Simulation summary

According to r2SCAN+rVV10, BaLi₂SiTe₄ (space group I4̄2m) has an average volume per atom of 31 Å^3/atom.

According to r²SCAN, GaCa (space group Cmcm) has a density ρ of 3.54 g/cm³, an energy above the lowest-energy combination of other phases of -3 meV atom⁻¹, a cohesive energy E_c of 3.00 eV atom⁻¹ and a DOS at the Fermi level of 0.44 per eV per atom.

At the r2SCAN, quasi-harmonic to first order level, Ga₂SiO₅ (space group Pnnm) shows a direction-averaged linear expansion coefficient α_L(300 K) computed with the r2SCAN functional of 7.5 ppm/°C, a r2SCAN average linear TEC in the range 300–1000 K of 8.9 ppm/°C, a r2SCAN-calculated mean Grüneisen constant at 300 K of 1.27 and an isochoric temperature derivative of pressure at 300 K from r2SCAN of 3.04 MPa/K.

According to the RPA on the volume (on r2SCAN's orbitals), elpasolite CLYB has a RPA equilibrium volume of 32.71 Å^3/atom.